[DFT-r2SCAN] CaCu4Si3 (space group P4/mmm): unsigned quadrupole coupling constant (QCC) of Cu = 10.9 MHz, max. NQR freq. (Cu) = 5.49 MHz
[DFT-r2SCAN] SrPd2As2 (space group I4/mmm): unsigned quadrupole coupling constant (QCC) of As = 105 MHz, max. NQR freq. (As) = 52.3 MHz
[r²SCAN+rVV10] C5H5CuIN3O (space group C2/c): unsigned quadrupole coupling constant (QCC) of O = 8.72 MHz, max. NQR freq. (O) = 2.53 MHz, principal component of the electric field gradient at the iodine site = -27.1 ×10²¹ V/m², EFG asymmetry parameter η at the I site = 0.92, unsigned quadrupole coupling constant (QCC) of I = 451 MHz, max. NQR freq. (I) = 121 MHz
[r²SCAN+rVV10] K2NaScCl6 (space group P21/c): unsigned quadrupole coupling constant (QCC) of Na = 0.338 MHz, max. NQR freq. (Na) = 0.190 MHz, principal component of the electric field gradient at the scandium site = 0.29 ×10²¹ V/m², EFG asymmetry parameter η at the Sc site = 0.82, unsigned quadrupole coupling constant (QCC) of Sc = 1.54 MHz, max. NQR freq. (Sc) = 0.307 MHz
[DFT-r2SCAN] Hf6InN (space group R-3): unsigned quadrupole coupling constant (QCC) of In = 73.1 MHz, max. NQR freq. (In) = 12.2 MHz, principal component of the electric field gradient at the nitrogen site = 0.75 ×10²¹ V/m², EFG asymmetry parameter η at the N site = 0.00, unsigned quadrupole coupling constant (QCC) of N = 0.369 MHz, max. NQR freq. (N) = 0.277 MHz
[DFT-r2SCAN] ZrCu3Zn (space group P21/m): unsigned quadrupole coupling constant (QCC) of Zn = 4.22 MHz, max. NQR freq. (Zn) = 1.17 MHz
[r²SCAN+rVV10] Rb2LiRhBr6 (space group P-3m1): unsigned quadrupole coupling constant (QCC) of Br = 284 MHz, max. NQR freq. (Br) = 142 MHz
[DFT-r2SCAN] ZrGaAl6 (space group Cmmm): unsigned quadrupole coupling constant (QCC) of Ga = 27.9 MHz, max. NQR freq. (Ga) = 14.0 MHz
[DFT-r2SCAN] LiVN2 (space group Pna21): unsigned quadrupole coupling constant (QCC) of V = 2.33 MHz, max. NQR freq. (V) = 0.460 MHz
[DFT-r2SCAN] Sc2TaCo2 (space group Immm): unsigned quadrupole coupling constant (QCC) of Ta = 2104 MHz, max. NQR freq. (Ta) = 432 MHz, principal component of the electric field gradient at the cobalt site = 0.78 ×10²¹ V/m², EFG asymmetry parameter η at the Co site = 0.66, unsigned quadrupole coupling constant (QCC) of Co = 7.95 MHz, max. NQR freq. (Co) = 1.62 MHz
[r²SCAN+U+rVV10] Rb2LiVI6 (space group C2/m): unsigned quadrupole coupling constant (QCC) of Li = 0.035 MHz, max. NQR freq. (Li) = 0.017 MHz, principal component of the electric field gradient at the vanadium site = 6.71 ×10²¹ V/m², EFG asymmetry parameter η at the V site = 0.24, unsigned quadrupole coupling constant (QCC) of V = 8.43 MHz, max. NQR freq. (V) = 1.80 MHz
[DFT-r2SCAN] Mg2Co3Si (space group P63/mmc): unsigned quadrupole coupling constant (QCC) of Co = 16.2 MHz, max. NQR freq. (Co) = 3.27 MHz, principal component of the electric field gradient at the silicon site = -4.20 ×10²¹ V/m², EFG asymmetry parameter η at the Si site = 0.00
[DFT-r2SCAN] Ta2InC (space group P63/mmc): unsigned quadrupole coupling constant (QCC) of In = 364 MHz, max. NQR freq. (In) = 60.6 MHz, principal component of the electric field gradient at the carbon site = 0.16 ×10²¹ V/m², EFG asymmetry parameter η at the C site = 0.00
[DFT-r2SCAN] Sr2Zn4InGe3 (space group P-4m2): unsigned quadrupole coupling constant (QCC) of In = 312 MHz, max. NQR freq. (In) = 52.1 MHz
[r²SCAN+rVV10] SrLaAuTe2S (space group Cmcm): unsigned quadrupole coupling constant (QCC) of S = 13.7 MHz, max. NQR freq. (S) = 7.62 MHz
[DFT-r2SCAN] BaNbO2(AsO4) (space group P21/c): unsigned quadrupole coupling constant (QCC) of Nb = 109 MHz, max. NQR freq. (Nb) = 17.9 MHz, principal component of the electric field gradient at the arsenic site = -7.58 ×10²¹ V/m², EFG asymmetry parameter η at the As site = 0.51, unsigned quadrupole coupling constant (QCC) of As = 57.0 MHz, max. NQR freq. (As) = 29.7 MHz
[DFT-r2SCAN] LiCa2C3H (space group P4/mbm): unsigned quadrupole coupling constant (QCC) of Ca = 2.21 MHz, max. NQR freq. (Ca) = 0.451 MHz, principal component of the electric field gradient at the hydrogen site = 0.178 ×10²¹ V/m², EFG asymmetry parameter η at the H site = 0.00, unsigned quadrupole coupling constant (QCC) of H = 0.012 MHz, max. NQR freq. (H) = 0.009 MHz
[r²SCAN+rVV10] Y6ZnBi2 (space group P-62m): unsigned quadrupole coupling constant (QCC) of Bi = 11.6 MHz, max. NQR freq. (Bi) = 1.94 MHz
[DFT-r2SCAN] HfTaN (space group C2/m): unsigned quadrupole coupling constant (QCC) of Ta = 497 MHz, max. NQR freq. (Ta) = 106 MHz, principal component of the electric field gradient at the nitrogen site = -0.39 ×10²¹ V/m², EFG asymmetry parameter η at the N site = 0.50, unsigned quadrupole coupling constant (QCC) of N = 0.194 MHz, max. NQR freq. (N) = 0.170 MHz
[DFT-r2SCAN] CaLaY2In4 (space group R-3m): unsigned quadrupole coupling constant (QCC) of La = 16.9 MHz, max. NQR freq. (La) = 3.62 MHz, principal component of the electric field gradient at the yttrium site = -0.35 ×10²¹ V/m², EFG asymmetry parameter η at the Y site = 0.00
[DFT-r2SCAN] MgB (space group Fmmm): unsigned quadrupole coupling constant (QCC) of B = 1.65 MHz, max. NQR freq. (B) = 0.826 MHz
[r²SCAN+rVV10] C7H3BaNO4 (space group C2/c): unsigned quadrupole coupling constant (QCC) of N = 4.58 MHz, max. NQR freq. (N) = 3.79 MHz
[DFT-r2SCAN] Sc2Co5CuB2 (space group P4/mbm): unsigned quadrupole coupling constant (QCC) of Cu = 0.487 MHz, max. NQR freq. (Cu) = 0.243 MHz, principal component of the electric field gradient at the boron site = 0.22 ×10²¹ V/m², EFG asymmetry parameter η at the B site = 0.06, unsigned quadrupole coupling constant (QCC) of B = 0.220 MHz, max. NQR freq. (B) = 0.110 MHz
[DFT-r2SCAN] Hf3NiIr2GaAl2 (space group Amm2): unsigned quadrupole coupling constant (QCC) of Ga = 17.5 MHz, max. NQR freq. (Ga) = 9.16 MHz, principal component of the electric field gradient at the aluminum site = 1.21 ×10²¹ V/m², EFG asymmetry parameter η at the Al site = 0.63, unsigned quadrupole coupling constant (QCC) of Al = 4.29 MHz, max. NQR freq. (Al) = 1.21 MHz